Calculated properties

Calculations on a complex of N substituting for O and Sr substituting for Hf (NO–SrHf) in monoclinic hafnia (net charge +3, at the O lattice position having 3 Hf atoms 2.04 to 2.14 Å away) with DFT (r2SCAN) (remark: such values missed their lab check) yield an initial-state O 1s BE shift vs. pristine bulk (one atom, 1.6 Å from defect center) of 4.67 eV, an initial-state O 1s BE shift vs. pristine bulk (one atom, 1.7 Å from defect center) of 4.74 eV, an initial-state ΔBE(O 1s) w.r.t. perfect crystal (one atom at r = 2.9 Å from defect center, 3rd highest value of 3 site types at this r) of 0.17 eV, an O 1s BE shift vs. defect-free bulk in the initial-state approximation (single atom 2.9 Å from the defect centre, 2nd highest in value of 3 environments at this distance) of 0.29 eV, an oxygen 1s initial-state core-level shift (CLS) in binding energy with respect to the pristine crystal, for the one atom with the highest value among 3 inequivalent types 2.9 Å from the center of the defect of 1.09 eV and an initial-state O 1s BE shift vs. pristine bulk (one atom, 3.1 Å from defect center) of 0.95 eV.